{"compound": "clean monoclinic HfO2(001) slab", "system": "surface Hf atom (bonded to 4 O, and to 2 O of the adsorbate; 0.8 Å below the adsorbate-free surface's top heavy atom) beside intact adsorbed CoCp(CO)2, areal coverage of 0.95 per square nanometer", "method": "r2SCAN+rVV10", "remark": "the surface is metastable, as it has a lower form; a bond of the surface opens", "minimum Hf–O bond length [angstrom]": 1.92, "largest bonded Hf–O distance [angstrom]": 2.33, "min. Hf-O bond length (O in adsorbate) [angstrom]": 2.06, "longest Hf–O(ads) bond length [angstrom]": 2.23}